Computed values

Au3AsS3 (P-3m1, trigonal) was studied in strained cells' levels (r2SCAN, without spin-orbit coupling), where its electron deformation potential equals 1.5 eV. Within strained cells' levels (r2SCAN, without spin-orbit coupling), In2TlKTeSe3 (C2, monoclinic) (temperature: 600, bands: hse06, carriers: electrons, doping: 19) is found to have an electron deformation potential of 1.7 eV.